Calculated properties

DFT-HSE06 predicts that Ca1 O4 Sn1 Zn2 (Pmm2, No. 25) has a cell parameter a of 3.560 angstrom, a unit-cell parameter b of 7.085 angstrom, a length of lattice vector c of 5.152 angstrom, a density of 4.518 g/cm³, a mean nearest-neighbor separation of 2.051 angstrom and an average distance from Zn to its 4 nearest neighbors of 2.013 angstrom.

OFR2 predicts that a magnesium-for-niobium substitution (MgNb) in AlB2-type NbB₂ (1 in 8) has a density of states within about 0.4 eV of the Fermi energy of 0.292 states/eV per atom.

DFT-r2SCAN predicts that a (100)-oriented Fe1 Pt1 surface (C2/m, No. 12) (8.6 Å film) has a magnetic moment per atom of 1.81 μB per atom.

DFT-HSE06 gives a neutral Ni vacancy (site 1 of 5) in LaScNi10 (Pmmm) (24-atom cell, from the pure elements) (remark: doubtful: it includes the strain energy of another functional's geometry) a defect formation energy of 1.13 eV.

DFT (LDA) gives a (101̄0)-oriented Ge1 Zr2 surface (P6̄2m, No. 189) (19.2 Å film) an electron work function of 3.91 eV.

DFT-PBEsol gives a niobium-for-scandium substitution (NbSc) in Rh2 Sc1 Zr1 (P4/mmm, No. 123) (1 in 8) a ΔE_sub of 1.66 eV.

r²SCAN+SOC gives the (101) surface of TaNb2Mo3 (P4/mmm) (12.1 Å film) (remark: doubtful: it includes the strain energy of another functional's geometry) a surface energy per unit area of 3.19 J/m2.

DFT-r2SCAN gives a zinc-for-indium substitution (ZnIn) in Ag1 Hf1 In1 Pd1 (F4̄3m, No. 216) (1 in 8) a cell parameter a of 6.602 angstrom, an average bond length at the dopant site (8 nearest neighbors) of 2.776 angstrom and a relative change in mean atomic volume of -1.048 %.